First-principles data

formula & symmetry & case & method & mobility of holes at 300 K by AMSET along the second-best axis [cm²/(V s)] & share of polar phonons in the pure crystal's scattering of holes at 300 K [%] & rate at which polar phonons scatter holes in the pure crystal at 300 K [per ps] & mobility with 10¹⁹ holes per cm³ at 300 K by AMSET [cm²/(V s)] & conductivity with 10¹⁹ holes per cm³ at 300 K by AMSET [S/cm] & peak power factor with holes at 300 K by AMSET along the best axis [μW/(cm K²)] \\
\hline
RuSi2 & Cmce & temperature: 300, carriers: holes, doping: 19 & r2SCAN & 1072 & 100 & 7.6 & 678 & 1086 & 12.2 \\